compound, symmetry, system, theory, remark, result
AuCrO2, R-3m, at 10 GPa, vdW-DF-cx, -, largest on-site spin moment 2.808 Bohr magnetons
InGaSbBi, R3m, -, DFT-PBEsol, -, theoretical band gap 0.00 eV
B2NP, P3m1, +2% biaxial strain in the (11-20) plane, DFT-PBE, -, E_strain 11.61 meV atom⁻¹; avg. in-plane stress (+ = tension) 10.17 GPa
Sn2CuAu, P-3m1, -, PET-OMAD-S (machine-learned potential), without LO-TO splitting, highest optical phonon frequency at Γ 209 cm^-1